When Cd₂HgMgS₄ [#160] is calculated with PET-OMat-S (machine-learned potential), the polycrystalline shear modulus in the Voigt-Reuss-Hill approximation is 17.72 GPa, the E_Hill is 47.81 GPa, the c11 is 82.41 GPa, the c12 is 41.22 GPa, the c13 is 35.49 GPa and the c33 is 86.01 GPa.
When Fe₂Co₃Ge [#164] ([0001] axis strained uniaxially by -2%) is calculated with DFT-HSE06, the calculated electronic band gap is 0.0 eV.
When NbVO5 [P21/m] is calculated with r2SCAN+D3(BJ), the crystallographic density D_x is 4.428 g/cm^3, the ⟨d_NN⟩ is 1.752 Å, the lattice constant a is 6.419 Å, the b lattice parameter is 3.668 Å, the unit-cell edge length c is 7.133 Å and the ∠(a, c) of the conventional cell is 91.05 °.
When Y₃Pt₂Ga [#123] is calculated with mBEEF, the density of states within about 0.2 eV of the Fermi energy is 0.569 states/eV per atom.
We ran SOGGA11 on KAlGeO4 [I-4] (on the lattice of KAlSiO4) and found that its lowest zone-centre optic mode frequency (negative when imaginary) is 95.83 cm-1.
When MgHg₂ZnTeS₃ [#8] is calculated with PET-OMat-S (machine-learned potential), the S-wave velocity of the polycrystalline material is 1.793 km/s and the θ_D^el is 201.0 K.
When Au₂InAlSe₄ [#82] is calculated with DFT-PBEsol, the average volume per atom is 25 Å³/atom.
When La3AsO6 [R-3] is calculated with SCAN+rVV10, the average volume per atom is 17 Å³/atom.